Al1 Cu2 In1 O4 (space group C2/m) / LDA / shortest distance between two atoms 1.815 Å
In3 Pd5 (space group Pbam), aluminum at the indium position (Al_In) (next to 4 In and 8 Pd), 16.7% Al / LDA / density of states within about 0.4 eV of the Fermi level 0.345 states/eV per atom
silicon(IV) oxide (SiO2), (0001) slab, about 7 Å thick / PBEsol / ionization energy 8.53 eV
Sb2 Se1 Te2 (space group R3m), two-dimensional crystal, 3 layers / PET-OMAD-S+D3(BJ) (machine-learned potential) / cleavage energy 0.81 J/m2
Co2P (space group P-62m) / PBE / formation energy -0.51 eV/atom; vs experiment: Co2P (Pnma): formation enthalpy -44.8 kcal/mol (298 K)
VCrP2Se8 (space group C2), sheet, 2 layers / r2SCAN+rVV10 / net magnetic moment 0.42 μB/atom
GeCrTe3, sheet / SCAN / electron affinity 4.59 eV
Ge2 Hf1 Te8 Ti1 (space group Cm), two-dimensional crystal, 1 layer / HSE06 / theoretical band gap 1.15 eV
Ge1 O8 Sn1 Ti2 (space group Immm) / PBE (remark: doubtful: the cell and its end members may not have kept one structure) / energy of mixing from TiSnO4 and TiGeO4 in the Cmmm structure 7.486 meV/atom
Mo1 O5 P1 (space group P4/n), silicon at the phosphorus position (Si_P), 1 in 4 / r2SCAN (remark: doubtful: it includes the strain energy of another functional's geometry) / substitution energy -1.05 eV
α-Ti (space group P63/mmc), (11-20) surface, 7.3 Å film / PET-OMat-S (machine-learned potential) / surface energy 1.82 J/m2; vs experiment: Ti (P63/mmc): mean surface energy 1.7 J/m²
Pd6 Se5 Te1 (space group R32) / r2SCAN (remark: doubtful: it includes the strain energy of another functional's geometry) / formation energy -0.30 eV/atom
L10 PdAu (space group P4/mmm) / EAM (force field) / volume 15.8 Å³/atom
Mo3Fe3Al2C2 (space group P-4m2), neutral Mo-on-Fe antisite (10-fold site), 30-atom cell, from the pure elements / PET-OMat-S (machine-learned potential) / formation energy 0.47 eV
TiPN3 (space group Amm2), neutral N vacancy (next to 2 P), 30-atom cell / PBEsol / largest shift of a host atom 0.285 Å
SnGe2O6 (space group C2) / PBE (remark: doubtful) / hole mass (harmonic mean over directions) 5.036 m_e